Calculated properties

Formula, Space group, System, Theory, E_strain [meV atom⁻¹], Shearing stress [GPa]
Ga2 Te5, I4/m, shear strain of +1.12% between the [001] and [100] directions, r²SCAN, 0.208, 0.181